First-principles data

## Cl4FeS4V3 in Cc, #9
r2SCAN+rVV10 results
mean atomic volume: 20 Å3/atom